amorphous InGaZnO4 (cooled at 270 K/ps), In atom (with a share of the trapped electrons; neighbours O at 2.09, 2.27, 2.28 and 2.39 Å; nearest metal Zn at 2.77 Å; 1.59 Å from the defect) at an O vacancy (charge 0; the missing O was bonded to 1 In, 1 Ga and 2 Zn; nearest metals In at 1.6 Å, Zn at 1.8 Å, Ga at 2.3 Å, Zn at 2.8 Å and Ga at 3.4 Å)
functional: LAK ΔSCF on r²SCAN geometries
remark: not checked against measurements; a learned potential made the glass
E<sub>B</sub>(In 3d) − ⟨E<sub>B</sub>(In 3d, defect-free film)⟩: -0.32 eV